Ni7Cu2 (P-62m) | PBEsol | enthalpy of formation: 0.09 eV/atom
TiCoNi2Si2 (No. 11), point defect V_{Ni}[0] (4-fold site), 24-site supercell, all Δμ = 0 relative to the elemental phases | LDA (remark: doubtful: it includes the strain energy of another functional's geometry) | ΔE_f: 1.98 eV